r2SCAN predicts that an O atom (bonded to 1 In and 2 Ga at 1.81 to 2.26 Å) in a-InGaZnO$_4$ at a low density of 4.75 g/cm³ (non-defective cell, melt-quench realization 1) (remark: such values missed their lab check; a learned potential made the glass) has a nuclear quadrupole coupling constant C_Q of ¹⁷O of 5.38 MHz and an EFG asymmetry parameter η of 0.53.

LAK predicts that HfPtAl in P$\bar{6}$2c, No. 190 (r2SCAN lattice parameters and atomic positions) has a resistivity–mean free path product for transport along a, constant-λ approximation of 45.3 ×10⁻¹⁶ Ω m², a product of bulk resistivity and electron mean free path for current along c, with constant mean free path of 16.3 ×10⁻¹⁶ Ω m² and a constant-mean-free-path ρλ (harmonic mean over the three principal axes) of 28.5 ×10⁻¹⁶ Ω m².

RPBE on rescaled r²SCAN geometries predicts that H diffusing interstitially in copper dialuminide (CuAl$_2$) in I4/mcm, No. 140 (remark: not checked against measurements; in at least one functional the barrier is too small to resolve) has a 3D migration energy barrier E$_m$ without zero-point correction of 0.53 eV and a 3D diffusion barrier with r2SCAN zero-point correction of 0.46 eV.

rev-vdW-DF2 predicts that the reaction CHCHC* → CHC* + CH* on Mo(321) (remark: this method missed its lab check) has an E$_{TS}$ − E$_{IS}$, with the adsorbed reactant as initial state of 0.89 eV.

r²SCAN+rVV10 gives O3 adsorbed on bare Pd(111) (coverage 0.95 per nm², intact) (remark: this method missed its lab check; at best metastable, as a reacted form is lower in r2SCAN+rVV10) an adsorption energy E$_{ads}$ (negative = exothermic) of -2.29 eV.

LC-ωPBE-D3(BJ)/SMD//B3LYP-D4 predicts that the aqueous-phase hydrolysis of the Si-N linkage by H$_3$O⁺ in the Si(NH$_2$)$_3$-NHSi(CH$_3$)$_3$ cluster representing SiCN (microsolvated by 3 extra waters, 1 mol/L etchant, associative route) (remark: this method missed its lab check; probably overstates the barrier, as another protonated group would leave first; ωB97M-V's Si-N barriers are far below those from measured etch rates) has a Gibbs energy of activation at 25 °C taken as the largest increase from the reactants or any preceding minimum of 54.0 kJ/mol and a decadic logarithm of the Eyring–Polanyi rate per bond in s⁻¹ at 25 °C with etchant at 1 mol dm⁻³ of 3.3.

LAK + defect scattering theory predicts that hydrogen displaced off-center from the silicon lattice site in titanium disilicide (TiSi$_2$) in Cmcm, No. 63 (Si 4c site with nearest-neighbor Si at 2.38 Å) (remark: not checked against measurements) has an isotropic average of the dilute-limit defect resistivity per at.% of 28.3 μΩ cm per at.%.

ωB97M-V/SMD//B3LYP-D4 gives the first transition state in the aqueous cleavage of the Si-N bond of Si(NH2)2F-NHSiH3 (a cluster model of silicon nitride) by H3PO4 (4 further explicit waters, etchant at 1 mol/L, associative path; at this point: Si-O forms) a Wiberg bond index of the Si–N bond to the leaving group of 0.84, a central Si atomic charge (IAO) of 1.89 e, an IAO-derived partial atomic charge on the N being displaced of -1.20 e and a Wiberg bond index of the forming Si–O bond of 0.06.

r2SCAN predicts that interstitial Zn in wurtzite ZnO in P63mc (in its lowest form at each charge) (remark: not checked against measurements) has a minimum principal component of the elastic dipole tensor, charge state +2, Fermi level at the valence band maximum (positive for expansion) of 11.0 eV, an intermediate principal value of the elastic dipole tensor (positive = expansive) for charge state +2, Fermi level at the VBM of 14.9 eV and a largest eigenvalue of the defect force-dipole tensor at charge +2, with the Fermi level at the valence band edge (positive when the defect expands the lattice) of 14.9 eV.

HSE06 predicts that Se-substitutional As in freestanding ML InSe (remark: a lower bound, as the guest's own compounds aren't counted; not checked against measurements) has an uncharged-defect formation energy (In-rich, μ_As from solid As) of 0.61 eV and an uncharged-defect formation energy (Se-rich, μ_As from solid As) of 1.90 eV.

TASK on r²SCAN geometries gives 3C-SiC:B (F-43m, [B] = 3.0×10²¹ cm⁻³, 6.25% of C sites) (periodic dopants in the neutral charge state, lattice vectors of the r2SCAN-relaxed undoped host, spin-orbit effects omitted) (remark: not checked against measurements) a number of free holes contributed by each dopant atom of 1.

HSE06 predicts that In$_\text{Mg}$ in rutile magnesium fluoride in P4$_2$/mnm, No. 136 (remark: a charge may not be stable; the host's gap may be too narrow; this method missed its lab check) has a charge-state transition level (+/0) referenced to the VBM of 6.80 eV, a charge-state transition level (+/0) under the CBM of 2.66 eV, a charge-state transition level (0/−) referenced to the VBM of 6.99 eV and a charge-state transition level (0/−) under the CBM of 2.47 eV.

one-shot HSE06 on r²SCAN+rVV10 orbitals and geometries predicts that a T-phase (P42/nmc) Hf$_{0.5}$Zr$_{0.5}$O$_2$ (101) film with 5 layers of metal ions and vacuum on both sides (cations ordered in alternating Hf and Zr planes, 3 NH$_3$ added to each face of the 45 Å² surface cell, Miller indices for a 3.6 × 3.6 × 5.2 Å cell) (remark: not checked against measurements; it may have no barrier to the lower form; some molecules are loosely bound and turn easily; sensitive to the arrangement of H; only metastable; the k-mesh can miss a band edge) has an electron affinity from the bulk band edge for the surface with the higher vacuum level of 0.67 eV and an electron affinity from the bulk CBM at the surface with the lower vacuum level of 0.31 eV.

RPBE predicts that Mg6 cluster on W(110) (lowest total energy among the structures sampled, no cluster-surface reaction) (remark: the same calculation in r2SCAN+rVV10 missed its lab check; a larger cell may hold a lower, longer shape) has an E$_b$/n relative to isolated adatoms (positive = attractive) of 0.12 eV, an E$_{detach}$ (one atom to an isolated adatom) of 0.21 eV, a formation energy per metal atom (reference: bulk metal) of -0.55 eV, a cluster binding energy per atom with respect to atoms in vacuum (> 0 if bound) of 1.88 eV, an energy cost of dividing into two surface-bound clusters with 4 and 2 atoms of 0.34 eV and an energy cost of dividing into two surface-bound clusters with 3 and 3 atoms of 0.32 eV.

RPBE//rev-vdW-DF2 gives the reaction Ti(N(CH3)2)2* + H* → Ti(N(CH3)2)* + HN(CH3)2* on Al-terminated Al3Ti(110) (remark: the saddle is only one stage's, and another may be higher; DFT didn't follow the whole path) an activation energy relative to the separately adsorbed reactants of 1.09 eV.

ωB97X-D3(BJ) predicts that gaseous GeHBr (name: bromogermylene) has a harmonic normal-mode frequency no. 1 of 3 counted from the lowest of 306 cm^-1, a harmonic normal-mode frequency no. 2 of 3 counted from the lowest of 728 cm^-1 and a harmonic normal-mode frequency no. 3 of 3 counted from the lowest of 1960 cm^-1.

DD-RSH-CAM predicts that Si$_\text{Se}$ in zinc(II) selenide (ZnSe) has a Si–Se nearest-neighbour bond length for charge +4 of 2.41 Å, a distance of the Si atom from the lattice site, charge +4 of 2.10 Å, a Si–Se nearest-neighbour bond length for charge +3 of 2.35 Å, a distance of the Si atom from the lattice site, charge +3 of 1.69 Å, a Si–Se nearest-neighbour bond length for charge +2 of 2.38 Å and a distance of the Si atom from the lattice site, charge +2 of 1.18 Å.

PBEsol ΔSCF on HSE06 geometries predicts that a Si atom (bonded to 4 N at 1.72 to 1.84 Å; 1.3 Å into the amorphous Si3N4 from the interface at the N face (000-1) of GaN) in a stack of Si3N4 on the polar faces of GaN (remark: atoms' shifts narrowly missed their lab check; one small model of the interface; the frozen core made Si's shifts 12% too large in test molecules) has a Si 2p binding energy shift relative to the average inside the amorphous Si$_3$N$_4$ of 0.24 eV, an initial-state shift ΔE$_B$ of the Si 2p level relative to its mean in the interior of the amorphous Si$_3$N$_4$ of 0.38 eV and an electronic relaxation contribution to the Si 2p BE shift from the average over interior silicon atoms of the amorphous Si$_3$N$_4$ of -0.14 eV.

r²SCAN with half a core hole gives a random O atom in amorphous mixed oxide of indium, gallium and zinc in the atomic proportions 10:1:1 (defect-free) (remark: such values missed their lab check; a learned potential made the glass) an O K-edge XAS onset energy averaged over 32 sites (at a cross section of 0.25 Mb, broadened by 1 eV, aligned to the experimental ZnO peak) of 531.32 eV, a minimum O K-edge absorption onset over 32 sites (cross-section threshold 0.25 Mb, 1 eV broadening, calibrated to the measured ZnO peak) of 530.70 eV, a highest O K-edge XAS onset energy among 32 sites (at a cross section of 0.25 Mb, broadened by 1 eV, aligned to the experimental ZnO peak) of 532.14 eV, a standard deviation (1σ) of the O K-edge absorption onset over 32 sites of 0.40 eV, a mean O K-edge onset energy of the 3 sites coordinated by 2 In and 1 Ga (at a cross section of 0.25 Mb, 1 eV broadening, aligned to the experimental ZnO peak) of 531.51 eV and a ⟨E$_{onset}$⟩ of the O K edge (mean of 9 sites coordinated to 3 In, σ$_{abs}$ = 0.25 Mb, broadening 1 eV, aligned to exp. ZnO peak) of 530.98 eV.

r2SCAN gives Ni at the Mo(110)/β-Si$_3$N$_4$(0001) coincidence interface (interfacial solute density of one atom per 1.05 nm², 15:2 surface cells in coincidence at 19.5°, Si$_3$N$_4$ side strained by 3.6% and 1.5%) (remark: not checked against measurements; an idealized interface, with no sites tried inside the Si3N4; the fracture surfaces are metastable) a solute segregation energy to the free Mo fracture surface relative to a substitutional site in bulk Mo (negative if bound) of -0.83 eV.

rev-vdW-DF2 predicts that an ordered monolayer of the amine C8H19N (R-NH2 → RNH2*, R = octyl) on (001) face of bare monoclinic WO$_3$ (coverage 1.84 molecules nm⁻², 1 per surface cell) (remark: this kind of calculation missed its lab check; such tilts were far too large) has a chain tilt with respect to the substrate normal of 73 degrees.

HSE06 (partly with r²SCAN force constants) + T-matrix and Boltzmann transport predicts that Mo on C's site in 4H-SiC in P63mc (4H polytype, hexagonal (h) C site, neutral, Mo relaxed off the site, like an interstitial beside a vacancy, 1e20 defects/cm³) (remark: the same calculation in r2SCAN missed its lab check; from a small supercell, whose images affect the defect strongly) has an average phonon-defect relaxation rate 1/τ at 2 THz, mass mismatch only of 0.78 ns⁻¹, an average phonon-defect relaxation rate 1/τ at 3 THz, mass mismatch only of 5.5 ns⁻¹, an average phonon-defect relaxation rate 1/τ at 4 THz, mass mismatch only of 31 ns⁻¹, an average phonon-defect relaxation rate 1/τ at 6 THz, mass mismatch only of 360 ns⁻¹, an average phonon-defect relaxation rate 1/τ at 8 THz, mass mismatch only of 92 ns⁻¹ and an average phonon-defect relaxation rate 1/τ at 12 THz, mass mismatch only of 70 ns⁻¹.

RPBE//rev-vdW-DF2 gives the reaction CH2CCH2* → CH2CCH* + H* on Al/Ir-terminated IrAl(110) an E$_{TS}$ − E$_{IS}$, with the adsorbed reactant as initial state of 0.54 eV and a saddle-point energy with respect to the gaseous reactant of -0.27 eV.

PBE0-D3(BJ)//ωB97X-D3(BJ) gives the gas-phase dissociation Mo(NtBu)F2 → Mo(NtBu)F + F (remark: not checked against measurements) a bond dissociation energy at 0 K of 5.21 eV.

RPBE//rev-vdW-DF2 predicts that CNH adsorbed on Si/Ti-terminated Ti5Si3(0001) (remark: the same calculation in rev-vdW-DF2 missed its lab check; its magnetic state may differ from rev-vdW-DF2's; the program warned about an electronic state) has a ΔE$_f$ (vs. CH$_4$(g), NH$_3$(g), H$_2$(g)) of 1.06 eV.

r²SCAN+rVV10 predicts that MoO2Cl2 adsorbed on a full inhibitor layer of HCOOH (bound by HCOOH + OH* → CHO2* + H2O; 4.5 per nm²) on a-Al$_2$O$_3$ (7.2 OH/nm²) (1.11 nm² supercell) (remark: not checked against measurements; one patch of a glass that a learned potential made; the slab has a lower form) has a molecular ΔE$_{ads}$ (negative for binding) of -1.01 eV.

r²SCAN with HSE06 band edges predicts that vanadium (V, which isn't a vacancy) on In's site in bixbyite In2O3 in Ia-3 (on the 24d site with 6 O neighbours at a mean 2.19 Å) (remark: a further charge may be stable; this method missed its lab check) has an upper limit of the stable charge-state range of 2 e and a lowest stable defect charge state of 0.00 e.

PBEsol ΔSCF on r²SCAN geometries predicts that Ge$_\text{Ga}$-V$_\text{O}$ in beta-gallia (charge +1, on the O site with 3 Ga at 1.84 to 1.94 Å and the Ga site with 4 O at 1.84 to 1.87 Å, atom: Ga with 3 O at 1.84 to 1.87 Å and 1 Ge at 2.58 Å, 1.7 Å from the defect) (remark: such values missed their lab check, which had only other elements) has a Ga 2p binding energy shift with respect to the corresponding site in the pristine bulk of 0.38 eV and a Ga 2p binding energy minus its site-averaged value in the defect-free lattice of 0.45 eV.

PBE0-D3(BJ)//ωB97X-D3(BJ) gives dissociative electron attachment to gas-phase RuF₃ yielding F⁻ and RuF₂ (remark: not checked against measurements) an E$_{th}$ (thermochemical, 0 K) of -0.05 eV.

RPBE//rev-vdW-DF2 gives the reaction Rh(C2H4)2(Cp)* → Rh(cyclo[CCHCHCHCH])(C2H4)2* + H* on Rh(111) precovered with 12.7 H per nm² (surface cell area 1.57 nm²) a transition-state energy relative to that on the clean surface, both referenced to the gas phase of 0.12 eV.

ωB97M-V gives the gas-phase reaction Zr(OiPr)4 → ZrH(OiPr)3 + Me2CO (remark: not checked against measurements; the saddle lies below the separated products) a ΔH‡ (298 K), one step of 178.8 kJ/mol, a single-step barrier height in Gibbs free energy at 298 K and 1 bar of 186 kJ/mol, a single-step barrier height in Gibbs free energy at 500 K and 1 bar of 190 kJ/mol, a single-step barrier height in Gibbs free energy at 700 K and 1 bar of 193 kJ/mol and an entropy change from reactants to transition state at 298 K and 1 bar, one step of -25 J/(mol K).

r2SCAN gives an O atom (bonded to 3 Ga; 3.72 Å from the defect) at interstitial H (charge -1; as H on metal; nearest metals Ga at 1.6 Å, In at 2.2 Å, Ga at 3.0 Å, Zn at 3.0 Å and Ga at 3.3 Å) in amorphous mixed oxide of indium, gallium and zinc in the atomic proportions 2:3:1 (remark: not checked against measurements; a learned potential made the glass; usually not the lowest form at this charge; includes a lasting rearrangement of the glass; without the cell's charged background, about 0.2 eV higher per unit of positive charge; with the core hole its sign may differ) an initial-state oxygen 1s core-electron binding energy minus its mean value in the film without defects of 0.84 eV and an initial-state chemical shift of the O 1s XPS binding energy from the same atom's defect-free value of 0.03 eV.